DFT results

r2SCAN+rVV10 predicts that Pb<sub>4</sub>GeSn<sub>3</sub> (Amm2) has a density of electronic states g(E) within roughly 0.2 eV on either side of the Fermi level of 0.161 states/eV per atom.
TM gives FeB-type MnB (Pnma) (-1% biaxial strain in the (100) plane) a density of electronic states g(E) within roughly 0.2 eV on either side of the Fermi level of 0.448 states/eV per atom, a spin polarization P close to the Fermi level of 32.56 % and a maximum local spin moment of 2.000 Bohr magnetons.